Compound & Space group & Case & Method & Remark & Maximum stable charge state [e] & Lowest stable charge state [e] \\
\hline
diamond-cubic Ge & Fd-3m & interstitial Co & HSE06 & a lower state may be missing; a further charge may be stable; this method missed its lab check & 1 & 0.00 \\